First-principles data

We ran HSE06 hybrid DFT on Ge2Sn2S3Te (Amm2) and found that its calculated band gap is 0.9 eV. When the lithium hafnium platinum oxide Li4HfPtO6 (C2, monoclinic) is calculated with DD-RSH-CAM, the calculated band gap is 5.7 eV. When Sr2Nb2O7 (C2/m) is calculated with sX-LDA, the calculated band gap is 5.4 eV. Experimentally, Sr2Nb2O7 (layered perovskite, Cmc21) has a band gap of 3.9 eV. We ran r²SCAN+rVV10 on the sodium molybdenum thallium fluoride NaMoTl2F6 (Fm-3m, cubic) and found that its calculated band gap is 1.7 eV.